orthorhombic Fe3Pt3Cu2 (Immm)
functional: r²SCAN
unscreened plasma frequency: 5.30 eV
r.m.s. Fermi speed: 5.80 ×10⁵ m/s
product of electrical resistivity ρ and carrier mean free path λ: 11.7 ×10⁻¹⁶ Ω m²
minimum plasma frequency: 4.88 eV
maximum plasma energy ħω_p: 5.75 eV
resistivity × MFP along the best axis: 9.96 ×10⁻¹⁶ Ω m²

monoclinic Hf2ZrNi4P4 (Pm)
functional: r²SCAN
unscreened plasma frequency: 1.14 eV
r.m.s. Fermi speed: 2.05 ×10⁵ m/s
product of electrical resistivity ρ and carrier mean free path λ: 89.7 ×10⁻¹⁶ Ω m²
minimum plasma frequency: 0.94 eV
maximum plasma energy ħω_p: 1.29 eV
resistivity × MFP along the best axis: 76.0 ×10⁻¹⁶ Ω m²